GFN1-xTB (tight binding) run on Si7C in Pm, at 10 GPa finished: computed electronic band gap = 0.00 eV
HSE06 run on F6MnPbZn in P312, same cell size and shape as BaMnZnF6 finished: computed electronic band gap = 4.46 eV